Computed values

crystal; space group; case; method; result
Ti3AuAl2; P4/mmm; (110) surface plane, 8.0 Å slab; r2SCAN+SOC; surface energy per unit area 1.8 J m⁻²
Ta2VW3; P4/mmm; (110) surface plane, 8.9 Å slab; DFT-PBEsol; computed band gap E_g 0.0 eV
Sr3Pt4Zn4; C2/m; -; DFT (r2SCAN); electronic DOS in a window of about ±0.4 eV centered on the Fermi energy 0.326 states/eV per atom
BaSr2FeO5; -; (010) film, roughly 12 angstroms thick, using the ordered phase's crystallographic axes, outermost oxygen atoms replaced by selenium; HSE12; maximum local spin moment 4.099 Bohr magnetons